{"formula": "amorphous InGaZnO4 of low density (5.24 g/cm³)", "case": "Ga atom (with a share of the trapped electrons; neighbours O at 1.91, 1.93 and 1.94 Å; nearest metal Zn at 2.57 Å; 1.86 Å from the defect) at an O vacancy (charge 0; the missing O was bonded to 1 In, 2 Ga and 1 Zn; nearest metals Zn at 1.7 Å, Ga at 1.8 Å, Ga at 1.9 Å, In at 2.5 Å and Zn at 3.7 Å)", "xc": "HSE06 ΔSCF on r2SCAN geometries", "remark": "not checked against measurements; a learned potential made the glass", "core-level Ga 2p binding-energy shift (relative to its element's mean in the defect-free film) [eV]": -0.42}